DFT results

(001)-oriented monoclinic HfO2 between (001)-oriented TaC electrodes, O atom (bonded to 3 Hf at 2.11 to 2.25 Å and 1 Ta at 2.23 Å; 3.8 Å from the defect's centre; 2.2 Å into the monoclinic HfO2(001) from the electrode's outer plane) at an O vacancy (2.1 Å into the monoclinic HfO2(001) from the electrode's outer plane) in a stack
functional: LAK ΔSCF on r2SCAN geometries
remark: atoms' shifts narrowly missed their lab check; one small model of the interface; the stack has a lower, rebuilt form; atoms move off their sites
O 1s core-level shift relative to the same atom in the defect-free structure: 0.60 eV

amorphous Ga2O3, O atom (bonded to 3 Ga; 3.16 Å from the defect) at interstitial H (charge +1; as a hydroxyl; nearest metals Ga at 2.3 Å, Ga at 2.4 Å, Ga at 2.7 Å, Ga at 2.7 Å and Ga at 3.0 Å)
functional: LAK on r2SCAN geometries
remark: such values missed their lab check; a learned potential made the glass
C_Q (e²qQ/h) of ¹⁷O: 6.03 MHz

non-polar orthorhombic (Pbcn) HfO2 with Pr on 6.25% of the cation sites and compensating vacancies on 1.56% of the O sites, stress-free, one quasi-random Hf30Pr2O63 cell
functional: HSE06 on r2SCAN+rVV10 geometries
remark: not checked against measurements
relative energy (polar Pca2_1 phase = 0): 22.3 meV per formula unit

amorphous Ga-Zn oxide (Ga:Zn = 1:2), O atom (bonded to 2 Ga and 2 Zn; 3.62 Å from the defect) at interstitial H (charge +1; as a hydroxyl; nearest metals Zn at 2.3 Å, Zn at 2.5 Å, Ga at 2.6 Å, Zn at 2.8 Å and Ga at 2.9 Å)
functional: r²SCAN
remark: not checked against measurements; a learned potential made the glass; includes a lasting rearrangement of the glass; without the cell's charged background, about 0.2 eV higher per unit of positive charge; with the core hole its sign may differ
initial-state contribution to the O 1s binding energy shift from the average over O atoms in the defect-free film: -0.05 eV
initial-state chemical shift of the O 1s XPS binding energy from the same atom's defect-free value: 0.00 eV

amorphous oxide of In and Ga in the atomic ratio 1:1, In atom (bonded to 5 O; 3.20 Å from the defect) at an O vacancy holding two H (charge 0; as two H on metals; the missing O was bonded to 3 Ga; nearest metals Ga at 1.6 Å, Ga at 2.1 Å, Ga at 2.4 Å, In at 3.3 Å and Ga at 3.4 Å)
functional: r²SCAN
remark: such values missed their lab check, which had only other elements; a learned potential made the glass; includes a lasting rearrangement of the glass
¹¹⁵In quadrupole coupling C_Q (eQV_zz/h): -277 MHz
asymmetry parameter of the nuclear quadrupole interaction: 0.09

α-cristobalite SiO2(101) with 4.9 single silanols per nm², band of the bend of OH bonded to Hf and Si (one mode per cell) at the reacting site after the step O-HfCl3* + H → O-HfCl2* + HCl (earlier: HfCl4 binds at O-H and loses Cl as HCl), 1.6 nm² cell
functional: r2SCAN+rVV10
remark: not checked against measurements; the product may have lower forms
absolute IR intensity A per cell (E-field perpendicular to the surface): 120 km/mol

rutile TiO2 (P42/mnm), Zn on Ti's site, net spin 0 μB at charge 0 and 1 μB at charge -1, in a metastable form at charge -1
functional: DD-r2SCAN
remark: one charge is never the lowest (negative U); depends on the cell's size
mass-weighted lattice relaxation ΔQ between the 0 and -1 charge states: 1.22 amu^½ Å
ΔR_max between charge states 0 and -1: 0.09 angstrom

Au_Ru in a-Ru50Ti50, average over sites
functional: PBEsol on r2SCAN geometries
remark: not checked against measurements; a learned potential made the glass; some hops differ from the host atom's; sites were chosen for an easy hop of the host's atom
binding energy with an adjacent ruthenium vacancy, positive when binding is favorable: 0.17 eV